First-principles data

## ZnBe2SeS2 [Cmc21]
HSE results
magnetic moment: 0.00 μB/atom

## trigonal Lu4Hf2C5 [P-3m1, trigonal]
r²SCAN results
magnetic moment: 0.00 μB/atom

## K2ZnSnO4 [I-4]
HSE results
magnetic moment: 0.00 μB/atom

## trigonal La3DyNi4 [P3m1, trigonal]
r²SCAN results
remark: 4f moments left out
magnetic moment: 0.01 μB/atom

## Bi2Mg15Cd8Se23 [P1]
HSEsol results
magnetic moment: 0.00 μB/atom

## Ni6RhO8 [Fm-3m]
r²SCAN results
magnetic moment: 0.07 μB/atom

## monoclinic CsGaSe2 [C2/c, monoclinic]
r²SCAN results
magnetic moment: 0.00 μB/atom

## marcasite-type OsAs2
r2SCAN+rVV10 results
magnetic moment: 0.00 μB/atom